HSE06 (relaxed in HSE06) + transition-state theory with r²SCAN prefactors predicts that an interstitial N2 in amorphous InGaZnO_x (In:Ga:Zn = 2:1:2) (sites beside voids, averaged) (remark: a learned potential made the glass; not checked against measurements; a lower hop is often missed; one hop doesn't show how mobile it is) has a log10 of the lowest-barrier hop's rate per second (charge 0, N2 moves to another place, at 100 °C) of -4.3, a log10 of the lowest-barrier hop's rate per second (charge 0, N2 moves to another place, at 250 °C) of 0.4 and a log10 of the lowest-barrier hop's rate per second (charge 0, N2 moves to another place, at 400 °C) of 3.0.
r²SCAN+rVV10//rev-vdW-DF2 gives the reaction Sc(MeCp)3(g) + SiH2Cl2(g) → ScSi(s) + 3 cyclo[C(CH2)CHCHCHCH](g) + 3/2 H2(g) + 2 HCl(g) (remark: this method missed its lab check, putting depositions too far uphill) an electronic reaction energy of 7.77 eV, a reaction free energy with each gas at 1 bar (200 °C) of 4.25 eV, a reaction free energy with each gas at 1 bar (300 °C) of 3.63 eV and a reaction free energy with each gas at 1 bar (400 °C) of 3.01 eV.
RPBE gives diffusion of silicon along the Σ5 (210)[001] symmetrical tilt grain boundary in body-centered cubic tungsten (remark: the same calculation in r2SCAN missed its lab check) an energy of the substitutional Si above the most stable state of Si there of 0.00 eV and an energy of the Si interstitial or interstitialcy above the most stable state of Si there of 2.01 eV.
PBEsol ΔSCF on r²SCAN+rVV10 geometries predicts that a Cl atom (bonded to Hf, and to Ga of the surface) of intact adsorbed HfCl4 on clean (110)-oriented In0.5Ga0.5As surface (coverage 0.69 × 10¹⁴ cm⁻²) (remark: its lab check passed, but had no case like this; the alloy is an ordered stand-in) has a core-level Cl 2p3/2 binding energy (from the vacuum level of the adsorbate-free surface, calibrated to one measured line) of 203.76 eV.
HSE06 on r²SCAN geometries gives a Ga atom (bonded to 4 O; 3.87 Å from the defect) (the higher in coupling of 2 such) at an O vacancy (charge +2; the missing O was bonded to 3 Ga; nearest metals Ga at 1.8 Å, Ga at 1.9 Å, Ga at 3.3 Å, Ga at 3.5 Å and Ga at 3.6 Å) in a-In-Ga-O (cation ratio In:Ga = 1:5) (remark: such values missed their lab check; a learned potential made the glass; includes a lasting rearrangement of the glass) a quadrupole coupling C_Q of ⁷¹Ga of -9.2 MHz.
r²SCAN+rVV10 gives a surface O atom (bonded to 2 Ga, and to Al of the adsorbate; 0.4 Å above the adsorbate-free surface's top heavy atom) beside reacted AlCl3 (split into AlCl2 (on Ga and O) and Cl (on Ga)) on bare β-Ga2O3(010) (coverage 0.73 per nm²) (remark: the surface is metastable, as it has a lower form; other products may be lower) a shortest bond length O-Ga of 1.88 Å, a longest bond length O-Ga of 1.92 Å and a bond length O-Al (to the adsorbate) of 1.80 Å.
PBEsol predicts that the band of the bend of OH bonded to two Hf (the 4th highest in wavenumber of 6 such; 2 modes per cell) on amorphous HfO2 surface model (OH coverage = 6.7 nm⁻²) (computational cell 1.2 nm² in area) (remark: not checked against measurements; one small patch, and a learned potential made the glass; rough, from few k-points) has an infrared intensity (per cell, summed over both in-plane directions) of 300 km/mol.
r²SCAN predicts that an O atom (neighbours Ga at 1.91 Å (which has 5 O), Ga at 1.97 Å (5 O), Ga at 1.97 Å (6 O); 2.43 Å from the defect) at interstitial H (charge -1; as H on metal; nearest metals Zn at 1.6 Å, Ga at 1.8 Å, Ga at 2.6 Å, Ga at 3.2 Å and In at 3.2 Å) in amorphous 1:2:1 indium-gallium-zinc oxide (remark: such values missed their lab check; a learned potential made the glass; usually not the lowest form at this charge; includes a lasting rearrangement of the glass) has a quadrupole coupling C_Q of ¹⁷O of 4.52 MHz and a field-gradient asymmetry η of 0.26.
binary-encounter-Bethe (BEB) theory on G0W0 levels//ωB97X-D3(BJ) gives gaseous RuMe(CO)2 (name: dicarbonyl(methyl)ruthenium) (remark: not checked against measurements) an electron-impact ionization rate coefficient (Maxwellian electrons, kT = 2 eV) of 6.2e-16 m³/s, an electron-impact ionization rate coefficient (Maxwellian electrons, kT = 3 eV) of 4.2e-15 m³/s, an electron-impact ionization rate coefficient (Maxwellian electrons, kT = 5 eV) of 2.4e-14 m³/s and an electron-impact ionization rate coefficient (Maxwellian electrons, kT = 10 eV) of 1.1e-13 m³/s.
DD-r²SCAN gives the point defect Fe(B) in c-boron monoarsenide (μ_tot(q = 0) = 5 μB, μ_tot(q = -1) = 4 μB) (remark: the spin is unsure) a transition level above valence band (0/-1) of 0.67 eV and a transition level below conduction band (0/-1) of 1.21 eV.
LDA predicts that vacancy-compensated Y-doped Pca2₁ Hf0.25Zr0.75O2, Y on 6.25% of cation sites and vacancies on 1.56% of O sites (zero external stress, single Zr23Hf7Y2O63 SQS cell, concerted ferroelectric switching by O migration across the cation layers via Pbcm) (remark: not checked against measurements) has a switching barrier of 139.5 meV per formula unit, an energy of the reversed state relative to the start, with the dopants left in place of 2.6 meV per formula unit and a spontaneous polarization (half the charge switched along c) of 66.3 μC/cm².
r²SCAN ΔSCF on r²SCAN+rVV10 geometries gives a C atom (in C5H7O2; bonded to O and 2 C; one of 2 alike) of reacted acetylacetone (enol) (split into C5H7O2 (on Al) and H (on O)) on bare α-Al2O3(1-102) (coverage 0.82 per nm²) (remark: not checked against measurements; other products may be lower) an initial-state part of the C 1s shift (relative to C bonded to O and 2 C in gaseous Hacac, C-O 1.25 Å, C-C 1.43 to 1.50 Å) of 0.59 eV.
HSE06 gives Pt on Si's site in 3C-SiC in F-43m (3C polytype, charge +1, spin 1/2, about C1 symmetry, nucleus: C with 3 Si at 1.86 to 1.89 Å and 1 Pt at 2.03 Å, 2.03 Å from the atom with the most spin) an isotropic ¹³C hyperfine coupling a of 32.5 MHz, an axial ¹³C hyperfine coupling b (A∥ = a + 2b) of 22.6 MHz, a net spin on the atom (in its Voronoi cell) of 0.231 electrons, a net s spin on the atom (in its PAW sphere) of 0.008 electrons and a net p spin on the atom (in its PAW sphere) of 0.121 electrons.
optB86b-vdW on r²SCAN geometries gives Y on Al's site in RhAl in Pm-3m (remark: not checked against measurements) a solution energy (against bulk Y and bulk Al) of 1.35 eV.
r²SCAN gives a S(O)-H(i) pair in alpha-quartz silicon(IV) oxide (overall spin moment 0 μB when the defect charge is +1, 1 μB when it is 0, metastable arrangement when it is 0) (remark: one charge is never the lowest (negative U); one vibration describes it poorly; such values missed their lab check) a Huang Rhys factor (charge +1, from the geometry of charge 0) of 48, an effective phonon energy (charge +1, along the +1/0 configuration coordinate) of 83 meV and an effective phonon energy (charge 0, along the +1/0 configuration coordinate) of 50 meV.
ωB97X-D3(BJ) gives the activated complex in the gas-phase protolytic reaction between SiH2I2 and H2O2 that yields SiHI2OOH and H2 (along the singlet reaction coordinate) a Si-H distance (breaking bond) of 1.71 Å, a Si-H Mayer bond order (breaking bond) of 0.55, a H-O distance (breaking bond) of 1.15 Å, a H-O Mayer bond order (breaking bond) of 0.49, a Si-O distance (forming bond) of 1.83 Å and a Si-O Mayer bond order (forming bond) of 0.80.
binary-encounter-Bethe (BEB) theory on G0W0 levels//ωB97X-D3(BJ) gives gaseous Ti(CH2SiMe3)Cl3 (name: trichloro(trimethylsilylmethyl)titanium) (remark: not checked against measurements) a peak total electron-impact ionization cross section of 29.5 Å² and an electron energy at the peak of the ionization cross section of 70 eV.
r²SCAN+rVV10 predicts that a bilayer of PtSSe (S-Pt-Se from the bottom) on GaS with its upper layer shifted 7/12 of the cell's long diagonal from AbbA AcB stacking (bottom-to-top lettering, capital letters mark anions, one common strained lattice for all layers, AbbA BaC registry at 1/3) (remark: not checked against measurements) has an energy relative to AbbA BaC stacking of 7.34 meV per unit cell, an interlayer spacing between the facing atomic planes of 3.090 Å and an electrostatic potential step (vacuum above minus below) of 552.0 mV.
r²SCAN predicts that an O atom (bonded to 1 In and 2 Ga; 2.89 Å from the defect) at an O vacancy (charge +2; the missing O was bonded to 1 In and 2 Ga; nearest metals Ga at 2.0 Å, In at 2.1 Å, In at 2.8 Å, Ga at 3.0 Å and Ga at 3.1 Å) in InGaZnO4 (amorphous, quench rate = 270 K/ps) (remark: not checked against measurements; a learned potential made the glass; without the cell's charged background, about 0.2 eV higher per unit of positive charge; with the core hole its sign may differ) has an initial-state O 1s binding-energy shift (relative to its element's mean in the defect-free film) of 0.52 eV and an initial-state O 1s binding-energy shift (relative to the same atom without the defect) of 0.34 eV.
RPBE gives the Σ5 (110)/(7-10)[001] asymmetric tilt grain boundary in bcc Fe (remark: the same calculation in r2SCAN missed its lab check) a grain boundary energy of 1.636 J/m².
HSE06 ΔSCF on r²SCAN geometries predicts that a hydroxyl's O at interstitial H (charge -1; with two electrons trapped on metals) in a-Ga-Zn-O (cation ratio Ga:Zn = 5:1) (remark: a learned potential made the glass; some sites may ionize in a larger cell; some sites aren't minima in HSE06; most sites include a lasting rearrangement of the glass) has a scatter (1σ) of the core-level O 1s binding-energy shift (over 36 sites) of 0.48 eV.
r²SCAN gives Cl on P's site in zinc-blende InP in F-43m (neutral, Cl relaxed off the site, like an interstitial beside a vacancy) (remark: rough, as an atom is too loosely held to be harmonic) an on-site force constant of Cl (softest direction) of 0.5 eV/Å², an on-site force constant of Cl (intermediate direction) of 3.0 eV/Å² and an on-site force constant of Cl (stiffest direction) of 7.0 eV/Å².
detailed balance with unit sticking on r²SCAN+rVV10//rev-vdW-DF2 predicts that MoO2I2 adsorbed on Mo/Si-terminated tetragonal MoSi2(110) (remark: the same calculation in rev-vdW-DF2 missed its lab check on binding energies) has a log10 of the desorption rate constant in s⁻¹ (200 °C) of -30.3, a log10 of the desorption rate constant in s⁻¹ (300 °C) of -21.8 and a log10 of the desorption rate constant in s⁻¹ (400 °C) of -16.0.
HSE06 ΔSCF gives a Ge atom (bonded to 3 Si at 2.42 to 2.58 Å; 2.0 Å from the defect's centre; 6.3 Å into the Si0.75Ge0.25 from the interface) at a Ge vacancy (charge 0; 7.7 Å into the Si0.75Ge0.25 from the interface) in a stack of SiO2/Si0.75Ge0.25(001) system with the in-plane lattice parameter fixed to that of Si (remark: atoms' shifts narrowly missed their lab check; one small model of the interface; the alloy is an ordered stand-in) a core-level Ge 2p binding-energy shift (relative to the same atom without the defect) of 0.03 eV.